With r2SCAN, we obtain for an O atom (bonded to 1 In, 1 Ga and 1 Zn; to 2 In, 1 Ga and 1 Zn without the defect; 3.51 Å from the defect) at interstitial H (charge -1; as a hydroxyl; nearest metals Zn at 2.5 Å, Zn at 2.6 Å, Ga at 2.7 Å, Zn at 2.8 Å and Ga at 3.2 Å) in a-InGaZnO4 (cooling rate 3 K/ps) (remark: not checked against measurements; a learned potential made the glass; metals trap two of the electrons, and in HSE06 such forms are almost never as stable as charge +1; includes a lasting rearrangement of the glass; without the cell's charged background, about 0.2 eV higher per unit of positive charge; with the core hole its sign may differ) an initial-state O 1s binding-energy shift (relative to its element's mean in the defect-free film) of -0.58 eV and an initial-state O 1s binding-energy shift (relative to the same atom without the defect) of -0.77 eV.